Calculated properties

Q: What does r2SCAN+rVV10 give for an F atom (bonded to W, and to Mo of the surface; one of 3 alike) of intact adsorbed WF6 on clean Mo(110) (at a coverage of 0.89/nm²) (remark: partly dissociated, with a bond stretched by over 18%; at best metastable, as a reacted form is lower)?
A: The F–W bond length is 1.98 angstrom, the distance from adsorbate F to the bonded surface Mo atom is 2.20 angstrom and the vertical distance above the highest heavy atom of the adsorbate-free surface is 2.3 angstrom.

Task: estimate the r2SCAN+rVV10 result for an F atom (bonded to W; one of 4 alike) of intact adsorbed WF6 on bare amorphous InGaZnO4 (coverage 0.86 per nm²) (remark: one small patch, and a learned potential made the glass; partly dissociated, with a bond stretched by over 18%; a bond of the surface opens).
Answer: F–W bond length 1.84 angstrom and vertical distance above the highest heavy atom of the adsorbate-free surface 2.3 angstrom